First-principles data

We ran r2SCAN+D3(BJ) on Hf₂Sn₃Se₁₀ in C2/m (remark: doubtful: the gap is so narrow that the bands may be crossed or inverted) and found that its calculated Eg^dir is 0.499 eV.